rhombohedral ordered Cd₀.₄Zn₀.₆S (11-20) in R3m, film thickness 7.8 Å
functional: PBE+D3(BJ)
ionization energy: 6.12 eV

orthorhombic ordered Hf₀.₅Zr₀.₅O₂ (010) in Pmmn, film thickness 7.1 Å
functional: HSE06@PBE
ionization energy: 7.07 eV

orthorhombic TiSnO₄ (010) in Cmmm, film thickness 6.7 Å
functional: DFT (LDA)
ionization energy: 7.82 eV

monoclinic ordered GeS₀.₂₅Se₀.₂₅Te₀.₅ (010) in Cm, film thickness 4.0 Å
functional: DFT (PBEsol)
ionization energy: 4.59 eV